La2 Pd1 Rh3 Sn2 (P3m1), tin-site indium (InSn) (next to 3 Pd and 3 Rh), 1 in 8 by OFR2 (remark: doubtful: it includes the strain energy of another functional's geometry) -> substitution energy 0.3 eV
Al1 Ge1 P1 Sr2 (P21/m) by HSE06 -> calculated band gap 0.7 eV
Ga2 Hf1 Pd3 (P-3m1), palladium-site lithium (LiPd) (next to 7 Ga, 1 Hf and 6 Pd), 1 in 18 by r²SCAN+SOC (remark: doubtful: it includes the strain energy of another functional's geometry) -> substitution energy 0.4 eV
Mo3 Ta3 W2 (Immm), (010) surface, 4.5 Å film by EAM (force field) -> surface energy 2.2 J/m2
SiGe (P-4m2) by GW (G0W0@r²SCAN) -> calculated widest gap near the Fermi level 0.730 eV, calculated gap between filled and empty levels 0.730 eV [measured: Si0.5Ge0.5 (alloy, amorphous): optical gap 1.43 eV (film, hydrogenated a-Si,Ge:H, about 50 at.% Ge, magnetron sputtered, Tauc plot)]
Pb5SnTe6 (C2/m), (010) surface, 13.6 Å film by PBEsol -> electron affinity 4.0 eV
Cr1 F6 Mg1 (P312), (11-20) surface, 7.2 Å film by r2SCAN -> electron affinity 8.5 eV
SrHfZr2N4 (R3m), neutral Hf vacancy, 32-atom cell by r2SCAN -> density of states within about 0.4 eV of the Fermi level 0.177 states/eV per atom